Computed values

r²SCAN run on Na₂Zn(SO₄)₂·4H₂O in P2₁/c, no. 14 finished: C44 = 21.9 GPa, C55 = 20.8 GPa, C66 = 29.0 GPa, C15 = -1.9 GPa, C25 = -1.6 GPa, C35 = 2.7 GPa
r²SCAN+U run on Rb₂Co(H₂P₂O₇)₂·2H₂O in P1̄, no. 2 finished: C45 = 0.9 GPa, C46 = 1.1 GPa, C56 = 1.3 GPa
r²SCAN run on ScMgInAl in Pmmm, no. 47 finished: C11 = 137 GPa, C12 = 39.9 GPa, C13 = 45.7 GPa, C22 = 134 GPa, C23 = 27.3 GPa, C33 = 135 GPa
r²SCAN run on CaPd₃Ti₄O₁₂ in Im3̄, no. 204 finished: C11 = 405 GPa, C12 = 146 GPa, C44 = 94.2 GPa
r²SCAN run on SrGaIrO5 in C2/c (remark: elastically unstable) finished: C44 = 16.1 GPa, C55 = 80.5 GPa, C66 = 42.3 GPa, C15 = 55.2 GPa, C25 = 15.6 GPa, C35 = -15.1 GPa
r²SCAN run on ScIrZn in Cmcm finished: C44 = 55.3 GPa, C55 = 75.3 GPa, C66 = 53.5 GPa
r²SCAN+rVV10 run on MnTa₂NbS₈ in Pmm2, no. 25 finished: C44 = 7.2 GPa, C55 = 61.6 GPa, C66 = 9.3 GPa
r²SCAN run on Sc₆Ni₅Cu in Cmmm, no. 65 finished: C11 = 178 GPa, C12 = 78.0 GPa, C13 = 83.3 GPa, C22 = 178 GPa, C23 = 82.9 GPa, C33 = 174 GPa
r²SCAN run on BaAg₂Zn₃ in P6/mmm, no. 191 finished: C11 = 77.9 GPa, C12 = 41.2 GPa, C13 = 50.1 GPa, C33 = 94.8 GPa, C44 = 26.9 GPa
r²SCAN run on Zn₂Sn₃O₈ in P6₃mc, no. 186 finished: C11 = 307 GPa, C12 = 131 GPa, C13 = 85.0 GPa, C33 = 153 GPa, C44 = 29.6 GPa
r²SCAN run on Pd₂Pt₂SeS₃ in P4̄m2, no. 115 finished: C11 = 174 GPa, C12 = 49.6 GPa, C13 = 108 GPa, C33 = 266 GPa, C44 = 15.6 GPa, C66 = 9.0 GPa
r²SCAN run on Pd₅ZnP in P4/mmm, no. 123 finished: C11 = 239 GPa, C12 = 165 GPa, C13 = 131 GPa, C33 = 247 GPa, C44 = 58.8 GPa, C66 = 102 GPa